Formula	Symmetry	Method	Result
Ta₃MoSi₂	Fmm2	MACE-MPA-0 (machine-learned potential)	shear modulus (Hill average) 109.0 GPa; Young's modulus (Hill average) 286.7 GPa; Poisson's ratio (Hill average) 0.315; longitudinal speed of sound in a polycrystal 5.705 km/s; transverse speed of sound in a polycrystal 2.965 km/s; elastic Debye temperature 396.1 K
AgCdHgGaTe₄	I-4	LDA	shear modulus (Hill average) 17.01 GPa; Young's modulus (Hill average) 45.78 GPa; highest zone-centre vibration of the computed cell 198.8 cm⁻¹; energy of mixing from AgCd2GaTe4 and AgHg2GaTe4 in the I-42m structure 0.671 meV/atom; Poisson's ratio (Hill average) 0.345; longitudinal speed of sound in a polycrystal 3.305 km/s